First-principles data

Compound & Space group & Functional & Result \\
\hline
orthorhombic LuOs2Al10 & #63 & r²SCAN & modulus of rigidity 79 GPa; elastic modulus (E) 198 GPa \\
monoclinic Ba5YO6 & #12 & linear response in r²SCAN & λe-ph 0.31 \\